| Formula | Space group | System | Method | Result |
|---|---|---|---|---|
| ordered Cd$_{0.5}$Zn$_{0.5}$O | P-4m2 | under uniaxial strain of +1.5% in the [100] direction, other dimensions fixed | DFT-PBE | E$_{strain}$ 1.456 meV per atom; σ (uniaxial, tension positive) 2.344 GPa |
| ordered Mg$_{0.5}$Zn$_{0.5}$S$_{0.5}$Se$_{0.5}$ | Pmm2 | uniaxial strain ∥ [001]: +2% | PET-OMat-S (machine-learned potential) | E$_{strain}$ 1.276 meV per atom; σ (uniaxial, tension positive) 0.881 GPa |
| 8H-SiC | - | (10-10) plane strained biaxially by -1.5% | PET-OMat-S (machine-learned potential) | E$_{strain}$ 8.174 meV per atom; mean in-plane stress (negative in compression) -8.477 GPa |
| ordered Ge$_{0.5}$Sn$_{0.5}$BrI | R3m | uniaxial strain ∥ [1-100]: +1.2% | rev-vdW-DF2 | E$_{strain}$ 0.394 meV per atom; σ (uniaxial, tension positive) 0.328 GPa |
| O3-type NaCoO$_{2}$ | - | uniaxial strain ∥ [0001]: -1.5% | PET-MAD-S 1.6 (machine-learned potential) | E$_{strain}$ 1.371 meV per atom; σ (uniaxial, tension positive) -3.263 GPa |
| pyrochlore La$_{2}$Ti$_{2}$O$_{7}$ | Fd-3m | (110) plane strained biaxially by +1% | DFT-PBEsol | E$_{strain}$ 2.490 meV per atom; mean in-plane stress (negative in compression) 3.333 GPa |
| gamma-Si3N4 | Fd-3m | -0.8% biaxial strain in the (001) plane | PET-OMat-S (machine-learned potential) | E$_{strain}$ 1.992 meV per atom; mean in-plane stress (negative in compression) -4.787 GPa |
| Cu$_{3}$TaSe$_{2}$S$_{2}$ | Cmm2 | (001) plane strained biaxially by +2% | PET-MAD-S 1.6 (machine-learned potential) | E$_{strain}$ 4.862 meV per atom; mean in-plane stress (negative in compression) 1.738 GPa |
| ordered Cd$_{0.5}$Hg$_{0.5}$S$_{0.5}$Te$_{0.5}$ | P3m1 | (0001) plane strained biaxially by +0.8% | DFT-PBE | E$_{strain}$ 0.849 meV per atom; mean in-plane stress (negative in compression) 0.531 GPa |
| ordered Sn$_{0.5}$Ge$_{0.5}$Se$_{0.5}$Te$_{0.5}$ | Pmn2$_{1}$ | uniaxial strain ∥ [001]: +2% | rev-vdW-DF2 | E$_{strain}$ 0.625 meV per atom; σ (uniaxial, tension positive) 0.404 GPa |
| Ba$_{2}$Ni$_{5}$Ge$_{4}$ (barium nickel germanide) | C2/m | (010) plane strained biaxially by +1.6% | PET-OMat-S (machine-learned potential) | E$_{strain}$ 4.263 meV per atom; mean in-plane stress (negative in compression) 2.059 GPa |
| InScAl$_{2}$O$_{6}$ (indium scandium aluminum oxide) | P2$_{1}$/c | (001) plane strained biaxially by -1% | DFT-r2SCAN | E$_{strain}$ 2.060 meV per atom; mean in-plane stress (negative in compression) -3.091 GPa |
| ordered CdS$_{0.5}$Se$_{0.5}$ | P3m1 | (0001) plane strained biaxially by +0.75% | DFT-PBEsol | E$_{strain}$ 0.740 meV per atom |
| Co3Ni2Si10 | C2/m | +3% uniaxial strain along [010] | MACE-MPA-0 (machine-learned potential) | E$_{strain}$ 6.767 meV per atom; σ (uniaxial, tension positive) 5.512 GPa |
| TiO2-II | Pbcn | -1% biaxial strain in the (001) plane | GFN1-xTB (tight binding) | E$_{strain}$ 1.412 meV per atom; mean in-plane stress (negative in compression) -2.497 GPa |
| ordered In$_{0.875}$Al$_{0.125}$As | Pmm2 | (001) plane strained biaxially by +1.5% | DFT-r2SCAN | E$_{strain}$ 3.118 meV per atom; mean in-plane stress (negative in compression) 1.194 GPa |
| W$_{3}$GeSi$_{5}$ | Imm2 | (001) plane strained biaxially by +1.6% | PET-MAD-S 1.6 (machine-learned potential) | E$_{strain}$ 8.998 meV per atom; mean in-plane stress (negative in compression) 6.402 GPa |
| theta-Al$_{2}$O$_{3}$ | - | uniaxial strain ∥ [001]: -2.4% | MACE-MPA-0 (machine-learned potential) | E$_{strain}$ 5.337 meV per atom; σ (uniaxial, tension positive) -7.368 GPa |
| ordered Ga$_{1.5}$Al$_{0.5}$O$_{3}$ | Cm | (001) plane strained biaxially by +2% | GFN1-xTB (tight binding) | E$_{strain}$ 6.923 meV per atom; mean in-plane stress (negative in compression) 4.875 GPa |
| C | Fd-3m | -1% biaxial strain in the (111) plane | AIREBO (force field) | E$_{strain}$ 5.118 meV per atom; mean in-plane stress (negative in compression) -14.98 GPa |
| MgCrO4 | Cmcm | -1% uniaxial strain along [001] | PET-OMAD-S (machine-learned potential) | E$_{strain}$ 0.296 meV per atom; σ (uniaxial, tension positive) -0.807 GPa |
| rhombohedral AgBiSe$_{2}$ | - | under uniaxial strain of +3% in the [0001] direction, other dimensions fixed | DFT-PBE | E$_{strain}$ 4.595 meV per atom; σ (uniaxial, tension positive) 1.908 GPa |
| Cr3Si-type Nb$_{3}$Sb | - | (001) biaxial strain, ε$_{∥}$ = +1.6%, ε$_{⊥}$ = 0 | DFT-PBEsol | E$_{strain}$ 11.23 meV per atom; mean in-plane stress (negative in compression) 6.579 GPa |
| Bi$_{3}$SbTe$_{6}$ | - | 2D sheet, under an in-plane biaxial strain of +0.5% | DFT-PBEsol | E$_{strain}$ 0.342 meV per atom; average in-plane stress (tensile positive) 0.354 N/m |